Calculated properties

[r²SCAN+rVV10] monoclinic Cs2Bi6O3S6Cl2 (C2/m): E_form = -1.1 eV per atom
[r²SCAN+rVV10] orthorhombic Ta2NiSe5: E_form = -0.8 eV per atom
[r²SCAN+rVV10] ZnCr(BO3)2 (R-3): E_form = -2.3 eV per atom
[DFT (r2SCAN)] monoclinic Lu3Cu5In2O10 (C2/m): E_form = -2.0 eV per atom